vdW-DF3-opt2 run on monoclinic LaSeO3F(0 1 0) surface (P2_1/m, no. 11), 7.4 Å film (remark: doubtful: it includes the strain energy of another functional's geometry) finished: surface energy = 0.43 J/m²
BEEF-vdW run on L12 Ni3Ge (Pm-3m), (311) surface, 4.3 Å film (remark: doubtful: it includes the strain energy of another functional's geometry) finished: surface energy = 1.81 J/m²
DFT-PBEsol run on tetragonal CoPt4Ni4(1 0 0) surface (I4/mmm, no. 139), 4.0 Å film finished: surface energy = 2.52 J/m²
SOGGA run on tetragonal cobalt monoboride(1 1 0) surface (I4_1/amd, no. 141), 5.2 Å film (remark: doubtful: it includes the strain energy of another functional's geometry) finished: surface energy = 2.77 J/m²
TM run on rhombohedral Cd5S4Se(11-20) surface (R-3m, no. 166), 7.7 Å film (remark: doubtful: it includes the strain energy of another functional's geometry) finished: surface energy = 0.74 J/m²
PET-MAD-S 1.6 (machine-learned potential) run on AuAg4 (I4/m), (110) surface, 9.1 Å film finished: surface energy = 1.14 J/m²
DFT-PBEsol run on orthorhombic NbW2Mo(0 1 0) surface (Immm, no. 71), 6.7 Å film finished: surface energy = 3.36 J/m²
DFT-PBEsol run on tetragonal Ti2W(1 1 0) surface (I4/mmm, no. 139), 11.3 Å film finished: surface energy = 2.31 J/m²
DFT-PBEsol run on CuSnSb (P3m1), (11-20) surface, 4.0 Å film finished: surface energy = 0.58 J/m²
PET-OMat-S (machine-learned potential) run on tetragonal ZrTi2In5(1 0 0) surface (I4/mmm, no. 139), 4.3 Å film finished: surface energy = 1.03 J/m²
DFT (r2SCAN) run on RhNi4Cu4 (I4/mmm), (001) surface, 5.3 Å film (remark: doubtful: it includes the strain energy of another functional's geometry) finished: surface energy = 2.09 J/m²
DFT (r2SCAN) run on AgZn4 (C2/m), (001) surface, 16.5 Å film finished: surface energy = 0.92 J/m²
HISS run on rhombohedral Sr2CuGa(11-20) surface (R3m, no. 160), 4.3 Å film (remark: doubtful: it includes the strain energy of another functional's geometry) finished: surface energy = 0.61 J/m²
HSEsol run on orthorhombic Ca2ZrO4(0 1 0) surface (Pbam, no. 55), 14.7 Å film (remark: doubtful: it includes the strain energy of another functional's geometry) finished: surface energy = 1.22 J/m²
hybrid DFT (HSE06) run on D023 MgAg3 (I4/mmm), (100) surface, 4.1 Å film (remark: doubtful: it includes the strain energy of another functional's geometry) finished: surface energy = 0.95 J/m²
PET-MAD-S 1.6 (machine-learned potential) run on Ir8Pd (I4/mmm), (110) surface, 11.5 Å film finished: surface energy = 3.16 J/m²